{"formula": "triclinic AgMnInTe3", "sg": "P1", "case": "+3% biaxial strain in the (100) plane", "xc": "GGA-PBEsol", "volume [Å³ per atom]": 32.2}
{"formula": "rhombohedral GeSi7", "sg": "R3", "xc": "vdW-DF2", "volume [Å³ per atom]": 20.4}
{"formula": "trigonal PtPbBiO6", "sg": "P312", "xc": "HSE03", "volume [Å³ per atom]": 13.7}
{"formula": "PO2", "sg": "Im-3", "xc": "SCAN+rVV10", "volume [Å³ per atom]": 13.9}
{"formula": "orthorhombic Ta2FeCoCu4", "sg": "Cmmm", "xc": "GGA-PBEsol", "volume [Å³ per atom]": 12.4}
{"formula": "tetragonal ZnSc2SnN4", "sg": "I-4", "xc": "r²SCAN", "volume [Å³ per atom]": 14.0}
{"formula": "hexagonal CsKPdGe2", "sg": "P-6m2", "xc": "r²SCAN", "volume [Å³ per atom]": 42.5}
{"formula": "Ta2Nb2NiPd", "sg": "P4mm", "xc": "optPBE-vdW", "volume [Å³ per atom]": 16.6}
{"formula": "Ruddlesden–Popper Cs3Cd2Cl7", "xc": "HSE", "volume [Å³ per atom]": 32.4}
{"formula": "tetragonal beryllium telluride", "sg": "P4_2/mnm", "xc": "r²SCAN", "volume [Å³ per atom]": 23.8}
{"formula": "tetragonal LiTaN2", "sg": "I-42d", "xc": "GGA-PBEsol", "volume [Å³ per atom]": 12.9}
{"formula": "tetragonal ScCuOS", "sg": "P4/nmm", "case": "at 5 GPa", "xc": "WC", "volume [Å³ per atom]": 12.7}
{"formula": "K2Cs2SSe", "sg": "P4mm", "xc": "vdW-DF-cx", "volume [Å³ per atom]": 38.1}
{"formula": "CsBrI2", "sg": "R-3m", "xc": "r²SCAN", "volume [Å³ per atom]": 46.2}
{"formula": "Mg3Pd4Al2", "sg": "P-3m1", "xc": "GGA-PBEsol", "volume [Å³ per atom]": 15.2}
{"formula": "rhombohedral SrCaTi2O6", "sg": "R3", "xc": "MACE-MPA-0 (machine-learned potential)", "volume [Å³ per atom]": 13.0}